DFT results

With DFT-r2SCAN, we obtain for Y3Co2Ge4 (C2/m) a C46 of 8.4 GPa.
Calculations on rhombohedral FeMgO3 (R-3) with r2SCAN+U yield a C11 of 310 GPa, a C12 of 132 GPa, a C13 of 91.1 GPa, a C33 of 258 GPa, a C44 of 79.5 GPa and a C14 of 9.6 GPa.
Calculations on NiNb3S6 (P6322) with DFT-r2SCAN yield a C11 of 215 GPa, a C12 of 61.2 GPa, a C13 of 35.5 GPa, a C33 of 131 GPa and a C44 of 51.3 GPa.
With r2SCAN+rVV10, we obtain for tetragonal CuAg2GeTe4 (I-4) a C16 of -0.2 GPa.
Calculations on MnRhGe (P-62m) with DFT-r2SCAN yield a C11 of 258 GPa, a C12 of 125 GPa, a C13 of 122 GPa, a C33 of 199 GPa and a C44 of 77.5 GPa.
Calculations on tetragonal NbTa3 (P4/mmm) with DFT-r2SCAN yield a C11 of 272 GPa, a C12 of 154 GPa, a C13 of 160 GPa, a C33 of 269 GPa, a C44 of 60.2 GPa and a C66 of 55.7 GPa.
With DFT-r2SCAN, we obtain for orthorhombic GaCu11 (Cmmm) a C44 of 87.8 GPa, a C55 of 85.4 GPa and a C66 of 85.4 GPa.
Calculations on orthorhombic Y3La5 (Pmmm) with DFT-r2SCAN yield a C44 of 25.6 GPa, a C55 of 25.6 GPa and a C66 of 25.1 GPa.
With r2SCAN+U+rVV10, we obtain for orthorhombic C4H6FeO6 (P2_12_12_1) a C11 of 79.0 GPa, a C12 of 30.5 GPa, a C13 of 24.0 GPa, a C22 of 48.4 GPa, a C23 of 28.8 GPa and a C33 of 42.7 GPa.
Calculations on triclinic Mn4Co2CaO12 (P1) with r2SCAN+U+rVV10 yield a C24 of 0.0 GPa, a C25 of 2.5 GPa, a C26 of 0.1 GPa, a C34 of 0.0 GPa, a C35 of 0.1 GPa and a C36 of 0.5 GPa.
With DFT-r2SCAN, we obtain for tetragonal Ir2TiZrCa (I-4m2) a C11 of 152 GPa, a C12 of 123 GPa, a C13 of 104 GPa, a C33 of 205 GPa, a C44 of 31.1 GPa and a C66 of 51.5 GPa.
With r2SCAN+rVV10, we obtain for triclinic C22H20Mn2N4O12P2 (P-1) a C45 of 1.5 GPa, a C46 of -1.0 GPa and a C56 of 0.3 GPa.
Calculations on tetragonal Bi2La4Sb (I-42d) with r2SCAN+rVV10 yield a C11 of 101 GPa, a C12 of 20.7 GPa, a C13 of 25.5 GPa, a C33 of 104 GPa, a C44 of 22.7 GPa and a C66 of 23.3 GPa.
Calculations on SrCo3(PO4)3 (Imma) with r2SCAN+U yield a C44 of 47.9 GPa, a C55 of 51.2 GPa and a C66 of 54.8 GPa.
With DFT-r2SCAN, we obtain for orthorhombic Nb8SrO14 (Pbam) a C11 of 231 GPa, a C12 of 145 GPa, a C13 of 120 GPa, a C22 of 348 GPa, a C23 of 134 GPa and a C33 of 378 GPa.
Calculations on orthorhombic Ag2GeS3 (Cmc2_1) with DFT-r2SCAN yield a C11 of 65.6 GPa, a C12 of 49.8 GPa, a C13 of 40.4 GPa, a C22 of 83.9 GPa, a C23 of 48.1 GPa and a C33 of 89.0 GPa.
Calculations on tetragonal Pd4MgCa2Sb3 (P-4m2) with DFT-r2SCAN yield a C11 of 115 GPa, a C12 of 47.5 GPa, a C13 of 80.3 GPa, a C33 of 122 GPa, a C44 of 14.2 GPa and a C66 of 22.2 GPa.
Calculations on Zr5CuIn3 (P-62m) with DFT-r2SCAN yield a C11 of 194 GPa, a C12 of 83.3 GPa, a C13 of 56.5 GPa, a C33 of 173 GPa and a C44 of 40.2 GPa.
Calculations on monoclinic ZrSc3O6 (P2_1/m) with DFT-r2SCAN yield a C46 of 4.1 GPa.
With DFT-r2SCAN, we obtain for Tm4Mn4Sn7 (I4/mmm) a C11 of 143 GPa, a C12 of 47.4 GPa, a C13 of 31.2 GPa, a C33 of 133 GPa, a C44 of 42.9 GPa and a C66 of 51.0 GPa.
Calculations on Ba2MnZrTe5 (Cmc21) with r2SCAN+rVV10 yield a C44 of 13.5 GPa, a C55 of 27.7 GPa and a C66 of 21.5 GPa.
Calculations on Na4Ga3Ge3O12BH4 sodalite with DFT-r2SCAN yield a C11 of 72.7 GPa, a C12 of 43.7 GPa and a C44 of 27.4 GPa.
With DFT-r2SCAN, we obtain for CaMnIrSi2 (I-4m2) a C11 of 222 GPa, a C12 of 76.3 GPa, a C13 of 78.0 GPa, a C33 of 211 GPa, a C44 of 87.3 GPa and a C66 of 93.4 GPa.
With DFT-r2SCAN, we obtain for monoclinic Ca3Si2O6(OH)2·2H2O (Cc) a C11 of 130 GPa, a C12 of 40.8 GPa, a C13 of 55.3 GPa, a C22 of 126 GPa, a C23 of 47.2 GPa and a C33 of 152 GPa.
Calculations on rhombohedral Nb6TaTi8 (R-3) with DFT-r2SCAN yield a C11 of 161 GPa, a C12 of 125 GPa, a C13 of 110 GPa, a C33 of 148 GPa, a C44 of 20.6 GPa and a C14 of 2.8 GPa.
Calculations on BaMg10Au2 (Fmmm) with DFT-r2SCAN yield a C44 of 36.8 GPa, a C55 of 21.4 GPa and a C66 of 6.0 GPa.
With DFT-r2SCAN, we obtain for orthorhombic Tl2CsF7 (Cmmm) a C11 of 143 GPa, a C12 of 46.8 GPa, a C13 of 29.1 GPa, a C22 of 81.6 GPa, a C23 of 32.7 GPa and a C33 of 158 GPa.
Calculations on orthorhombic NbTaZnO6 (P2_12_12) with DFT-r2SCAN yield a C11 of 293 GPa, a C12 of 136 GPa, a C13 of 103 GPa, a C22 of 247 GPa, a C23 of 120 GPa and a C33 of 222 GPa.
With DFT-r2SCAN, we obtain for tetragonal AuCo2Zr2 (P4/mbm) a C11 of 233 GPa, a C12 of 98.4 GPa, a C13 of 112 GPa, a C33 of 212 GPa, a C44 of 68.3 GPa and a C66 of 79.9 GPa.
With DFT-r2SCAN, we obtain for monoclinic VIr2Te6 (C2/m) a C44 of 39.4 GPa, a C55 of 46.8 GPa, a C66 of 41.4 GPa, a C15 of 9.0 GPa, a C25 of -5.0 GPa and a C35 of 10.9 GPa.
Calculations on triclinic C26H46Si2 (P-1) with r2SCAN+rVV10 yield a C45 of -0.7 GPa, a C46 of -0.2 GPa and a C56 of -1.3 GPa.
Calculations on BaErCuS3 (Cmcm) with DFT-r2SCAN yield a C44 of 15.5 GPa, a C55 of 36.6 GPa and a C66 of 46.2 GPa.